Computed values

mBEEF run on Nb₅B₆ (niobium boride) in Cmmm, (100) in-plane biaxial strain of -2.4%, no out-of-plane cell relaxation finished: N(E) within ~0.4 eV of EF = 0.251 states/eV per atom